Formula & Symmetry & Case & Theory & Remark & Result \\
\hline
gallium-doped tetragonal ZrO$_{2}$ (space group P42/nmc) with Ga on 6.25% of its cation sites and compensating vacancies on 1.56% of its O sites & - & lattice-matched to the polar phase's (111) plane under +1% biaxial strain, own minimum-energy orientation, cation disorder from a single Zr$_{30}$Ga$_{2}$O$_{63}$ SQS & DFT-PBEsol & the same calculation in r2SCAN+rVV10 missed its lab check & mean static dielectric constant at fixed strain 52.3; static ε$_{zz}$ at fixed strain, z along the film normal and the fourfold axis at about 55° to z 38.2; minimum principal value of the static relative permittivity tensor at fixed strain 20.6; intermediate principal value of the clamped static dielectric tensor 51.5; highest principal component of the static clamped-strain permittivity 84.9 \\
a Si dangling bond (backed by three C) near the interface of SiO2 on the polar faces of 4H-SiC & - & 0.8 Å into the 4H-SiC from interface 1, the Si face, (0001), of 4H-SiC against SiO2, total charge 0, reaction: Si-H → bare Si + H in a nearby bond & DFT-r2SCAN & one path at one site in one model; the bonds that change differ from those named; a lower spin state wasn't relaxed; the same calculation in HSE06 missed its lab check & energy of the transition state relative to the neutral passivated site alone 3.95 eV \\
tetragonal MoSi$_{2}$(110) surface (Mo/Si-terminated) containing one P-on-Mo point defect 2.3 Å deep & - & P moves off-site on relaxation & rev-vdW-DF2 & metastable, as a structure with a displaced host atom lies lower & height h of P above the top atoms of the bare surface -1.23 angstrom; off-site displacement of P 1.18 angstrom; nearest-neighbor P–Si distance 2.28 angstrom; nearest-neighbor P–Mo distance 2.51 angstrom; atoms-in-molecules (AIM) charge of phosphorus -0.88 e; largest shift in a host atom's position 0.84 angstrom \\
the reaction CH3C(CH2)O* + O* → CH3C(CH)O* + OH* on Mo(110) & - & - & harmonic transition-state theory on r2SCAN+rVV10//rev-vdW-DF2 & the same calculation in rev-vdW-DF2 missed its lab check on barriers & 200 °C forward rate constant per site at unit coverages, log10(k/s⁻¹) -0.5; 300 °C forward rate constant per site at unit coverages, log10(k/s⁻¹) 1.9; 400 °C forward rate constant per site at unit coverages, log10(k/s⁻¹) 3.5; log10 of the reverse rate constant in s⁻¹ at 300 °C, per site at unit coverages 7.2 \\
α-cristobalite SiO$_{2}$(101) with 4.9 Q³ silanols/nm² & - & N atom (in C2H7AlN; bonded to 2 H and Al; accepting an H bond from O) of the adsorbed product of the step O-AlEt2* + NH3 → O-AlEt(NH2)* + C2H6 (earlier: AlEt3 monomer binds at O-H and loses Et as C2H6), θ = 0.61 nm⁻² & r2SCAN ΔSCF on r2SCAN+rVV10 geometries & not checked against measurements; the product may have lower forms & N 1s chemical shift referenced to the nitrogen atom bonded to 3 H in the free NH$_{3}$ molecule -1.63 eV; initial-state component of the N 1s binding energy shift with respect to N coordinated by 3 H atoms in gaseous NH$_{3}$ 0.13 eV; N 1s final-state shift (screening part only) vs. N bonded to 3 H in NH$_{3}$(g) -1.76 eV \\
gas-phase reaction SnMe(NMe2)3 + HF → SnF(NMe2)3 + CH4 & - & - & transition-state theory on r2SCAN-D4//PBE0-D3(BJ) & not checked against measurements; the barrier from the reactants' complex may be much higher & common logarithm of the pseudo-unimolecular rate constant in s⁻¹ at 200 °C with the co-reactant at 100 Pa -4.9; common logarithm of the pseudo-unimolecular rate constant in s⁻¹ at 300 °C with the co-reactant at 100 Pa -3.6; common logarithm of the pseudo-unimolecular rate constant in s⁻¹ at 400 °C with the co-reactant at 100 Pa -2.7 \\
Sc-substituted polar orthorhombic Hf$_{0.5}$Zr$_{0.5}$O$_{2}$ with Sc on 12.5% of cation sites and 3.12% of the O sites vacant to compensate it & - & (001) film, ε$_{xx}$ = ε$_{yy}$ = +2%, single SQS cell (Hf$_{14}$Zr$_{14}$Sc$_{4}$O$_{62}$) & r2SCAN+rVV10 & - & average effective coordination number of Sc 6.0; d$_{mean}$(Sc), bond length 2.145 angstrom; average effective coordination number of Hf 6.5; d$_{mean}$(Hf), bond length 2.138 angstrom; average effective coordination number of Zr 6.3; d$_{mean}$(Zr), bond length 2.145 angstrom \\
Sb on Sn's site beside a vacancy of S in free-standing monolayer 1T-SnS2 & - & - & rev-vdW-DF2 & - & favored charge state with the Fermi energy at the gap centre 1 e \\
gas-phase negative ion formation via e⁻ + COS → CO + S⁻ & - & - & r2SCAN-D4//ωB97X-D3(BJ) & not checked against measurements & thermochemical reaction threshold ΔE(0 K) 1.52 eV \\
superlattice built from repeated rutile TiO$_{2}$/SnO$_{2}$ (001) bilayers & - & 5 and 1 cation planes in turn, stress-free, space group Cmcm, the ideal rutile cell's axes a ≤ b, single domain at 0 K and fixed strain & DFT (LDA) & the same calculation in r2SCAN+rVV10 missed its lab check; the rutile cell can't hold a distortion that may lower it; undoped rutile TiO2 comes out much too soft & out-of-plane dielectric constant between fields of ±1 MV/cm 168; out-of-plane polarisation induced by a field of 1 MV/cm 14.81 μC cm⁻²; energy storage density at 1 MV/cm perpendicular to the layers 6.46 J/cm³ \\
TiBr3 & R-3 & - & RPBE//rev-vdW-DF2 & not checked against measurements; has imaginary modes; open d shells are described poorly without a U & Gibbs free energy of formation at 200 °C from solid Ti and Br$_{2}$ gas at 1 bar (harmonic approximation) -0.884 eV atom⁻¹; Gibbs free energy of formation at 300 °C from solid Ti and Br$_{2}$ gas at 1 bar (harmonic approximation) -0.827 eV atom⁻¹; Gibbs free energy of formation at 400 °C from solid Ti and Br$_{2}$ gas at 1 bar (harmonic approximation) -0.771 eV atom⁻¹ \\
process CoH(g) + e⁻ → Co⁺(g) + H(g) + 2e⁻ & - & - & r2SCAN-D4//ωB97X-D3(BJ) & not checked against measurements; the double hybrid and the other functionals disagree & thermochemical reaction threshold ΔE(0 K) 10.59 eV \\
gas-phase reaction ZnCl(Me-amd) → ZnCl + Me-amd & - & Me-amd: N,N'-dimethylacetamidinato & a collision-limit estimate on r2SCAN-D4//PBE0-D3(BJ) & not checked against measurements & log10 k$_{∞}$ (s⁻¹), upper bound, 200 °C -18.9; log10 k$_{∞}$ (s⁻¹), upper bound, 300 °C -12.4; log10 k$_{∞}$ (s⁻¹), upper bound, 400 °C -7.8 \\
clean AlN(10$\bar{1}$0) surface & - & C atom (in CH3; bonded to 3 H, and to Al of the surface; one of 2 alike) of reacted GaMe3 (split into CH3Ga (on Al and N) and 2 × CH3 (on Al)), θ = 1.08 nm⁻² & HSE06 ΔSCF on r2SCAN+rVV10 geometries & not checked against measurements; other products may be lower & C 1s BE shift relative to C coordinated to 3 H and one Ga in trimethylgallium (TMG) vapor -1.79 eV \\
amorphous Rh65N35 & - & melt-quenched & DFT-PBEsol & some light atoms bonded to each other; partly a metal with trapped N2 molecules; not fully relaxed; a learned potential made the glass & density 9.35 g/cc \\
peroxide defect formed by hole self-trapping (charge state +2) in amorphous In-Ga-Zn-O (In:Ga:Zn = 2:1:2) & - & on atoms within a few Å of an O site at the VBM, initially bonded to In (2.02 Å), In (2.08 Å) and Zn (2.14 Å) & HISS & a learned potential made the glass; not checked against measurements, and a related check on crystals missed; one site in one model; includes a lasting rearrangement of the glass & charge-state transition level (0/2+) under the CBM 1.85 eV; charge-state transition level (0/2+) referenced to the VBM 1.30 eV \\
zinc-blende SiGe & F-43m & P on Ge's site next to a vacancy of Si, an ordered alloy, charge -2, spin 1/2, about Cs symmetry, nucleus: Si with 4 Ge at 2.40 to 2.42 Å, 6.32 Å from the atom with the most spin, mean of 2 alike & DFT-HSE06 & - & atomic spin population (Voronoi partitioning) 0.018 electrons; site-projected net spin of s character (PAW sphere) 0.001 electrons; PAW-sphere p spin population of the atom 0.007 electrons \\
SiCl$_{3}$N(C(CH$_{3}$)(NCH(CH$_{3}$)$_{2}$))(CH(CH$_{3}$)$_{2}$) on the Co/Si-terminated CoSi$_{2}$(110) surface & - & - & r2SCAN+rVV10//rev-vdW-DF2 & the same calculation in rev-vdW-DF2 missed its lab check; a lower, chelated state may have been missed & E$_{ads}$ (negative if bound) -0.58 eV; formation energy relative to CH$_{4}$(g), NH$_{3}$(g), SiH$_{4}$(g), HCl(g) and H$_{2}$(g) 3.93 eV \\
gaseous hydroxytrimethylsilane (SiMe3(OH)) & - & Si atom (bonded to O and 3 C), single molecule in vacuum & r2SCAN on r2SCAN+rVV10 geometries & - & ground-state q$_{Bader}$(Si) 2.92 e; Bader atomic charge q(Si) in the core-hole final state, hole charge counted 2.19 e \\
neutral F atom interacting with a neutral Bi atom in vacuum & - & lowest state found, a positive value means Bi is the positive end of the dipole & scalar-relativistic r2SCAN & - & dipole moment at a separation of 0.25 Å -4.52 D; dipole moment at a separation of 0.3 Å -5.09 D; dipole moment at a separation of 0.35 Å -0.91 D; dipole moment at a separation of 0.4 Å -0.98 D; dipole moment at a separation of 0.45 Å 0.03 D; dipole moment at a separation of 0.5 Å 1.29 D \\
reaction H$_{2}$O$_{2}$ + GeF(OH)$_{3}$ → HF + Ge(OH)$_{3}$(OOH) in aqueous solution & - & non-ionized species at 1 mol·L⁻¹ in pure water, solvent not modeled explicitly & PBE0-D3(BJ)/SMD//B3LYP-D4 & checked against only a few measurements; the continuum hydrates HF too weakly & change in Gibbs energy on reaction at 25 °C 42.7 kJ/mol \\
hydroxylated ($\bar{1}$11) face of monoclinic-phase HfO$_{2}$ bearing 2.3 terminal and 2.3 bridging OH groups per square nanometer & - & I atom (in HfI2; bonded to Hf) of the adsorbed product of the step O-H* + O-HfI3* → (O)2HfI2* + HI (earlier: HfI4 binds at O-H and loses I as HI), θ = 0.76 nm⁻² & r2SCAN on r2SCAN+rVV10 geometries & the product may have lower forms & ground-state q$_{Bader}$(I) -0.59 e; Bader atomic charge q(I) in the core-hole final state, hole charge counted 0.14 e; adsorbate Bader electron gain in the core-hole state (overstates charge transfer) 0.23 \\
amorphous TiO2 with 4.1 OH per nm² & - & reaction O-[C6H11]* + HfCl4 → O-HfCl3* + [C6H11]Cl at a full inhibitor layer of 3-hexyne (bound by hexyne + H* → C6H11*; 2.7 per nm²), 1.46 nm² cell, gas at 10 Pa & transition-state theory on rev-vdW-DF2//r2SCAN+rVV10 & not checked against measurements; an unconfirmed saddle; one patch of a glass that a learned potential made; with estimated vibrations & base-10 logarithm of the unimolecular rate constant from the adsorbed state in s⁻¹ at 250 °C -6.3 \\
AsIn & - & vacancy on As's site, charge state +1 & DFT-PBEsol & a lower structure may have been missed; this charge state may not be the stable one & vacancy–In distance (2 nearest In atoms) 2.15 angstrom; d(vac–In) for the 3rd–4th nearest In atoms 3.11 angstrom \\
gaseous In(NCO)3 & - & name: tris(isocyanato)indium & binary-encounter-Bethe (BEB) theory on Hartree-Fock orbitals with an ωB97M-V threshold & not checked against measurements & maximum total electron-impact ionization cross section 14.9 Å²; electron energy at the peak of the ionisation cross section 97 eV \\
the aqueous equilibrium [SbCl(OH)5]⁻ + Cl⁻ + H⁺ ⇌ [SbCl2(OH)4]⁻ + H2O & - & - & ωB97M-V/SMD//B3LYP-D4 with 12 explicit outer waters plus a DLPNO-CCSD(T) correction found without them & not checked against measurements, and ωB97M-V/SMD's mean absolute error on binding constants is 1.8 log units & log K at 25 °C 1.0 \\
anatase TiO$_{2}$ with 1 Ti replaced by Sn in a supercell of 8 formula units & - & SG P$\bar{4}$2m, σ$_{ij}$ = 0 & DD-PBE0 on r2SCAN+rVV10 geometries & not checked against measurements & calculated energy gap 3.64 eV \\
the reaction Ti(C6H6)2* → Ti(cyclo[CCHCHCHCHCH])(C6H6)* + H* on Si-terminated C54-TiSi2(111) & - & - & harmonic transition-state theory on RPBE//rev-vdW-DF2 & the reactant is unbound in this method, so this means little & 200 °C forward rate constant, log10(k/s⁻¹) 5.9; 300 °C forward rate constant, log10(k/s⁻¹) 7.1; 400 °C forward rate constant, log10(k/s⁻¹) 7.9 \\
In- and Nb-codoped o-HfO$_{2}$ (Pca2₁), In at 12.5% and Nb at 12.5% of the cation sublattice & - & at zero stress, one Hf$_{24}$In$_{4}$Nb$_{4}$O$_{64}$ SQS realization, spatially uniform switching, roles of polar and spacer layers exchanged & HSE06 on r2SCAN+rVV10 geometries & not checked against measurements; may be too low, as this method's own top may lie elsewhere & ferroelectric switching energy barrier 16.8 meV per formula unit \\
non-crystalline In–Ga–Zn oxide with [In]:[Ga]:[Zn] = 2:2:1 & - & Ga atom (bonded to 5 O; 3.71 Å from the defect) at interstitial H (charge +1; as a hydroxyl; nearest metals Ga at 2.3 Å, Ga at 2.5 Å, Ga at 2.6 Å, In at 2.7 Å and In at 3.5 Å) & LAK on r2SCAN geometries & such values missed their lab check; a learned potential made the glass; includes a lasting rearrangement of the glass; the sign means little, as η is near 1 & ⁷¹Ga QCC (C_Q) -8.4 MHz \\
amorphous Si2N2O with 1.7 NH2, 3.4 OH and 3.4 NH per nm² & - & reaction O-H* + PH2(tBu) → O-PH(tBu)* + H2 (PH2(tBu) = (tert-butyl)phosphine), 1.18 nm² cell & ωB97M-V//r2SCAN+rVV10 & r2SCAN+rVV10 missed its lab check on barriers; its edge-sharing tetrahedra may be unusually reactive; one patch of a glass that a learned potential made; the slab has a lower form & barrier height measured from the adsorbed state 2.72 eV; transition-state energy relative to the separated reactants 2.14 eV \\
gaseous Sc(MeCp) & - & name: (methylcyclopentadienyl)scandium & binary-encounter-Bethe (BEB) theory on Hartree-Fock orbitals with an ωB97M-V threshold & not checked against measurements; Hartree-Fock's electronic state may differ from DFT's & total electron impact ionisation cross-section at 50 eV 17.8 Å²; total electron impact ionisation cross-section at 70 eV 18.2 Å²; total electron impact ionisation cross-section at 100 eV 17.3 Å²; total electron impact ionisation cross-section at 200 eV 13.5 Å²; total electron impact ionisation cross-section at 500 eV 7.81 Å²; total electron impact ionisation cross-section at 1000 eV 4.72 Å² \\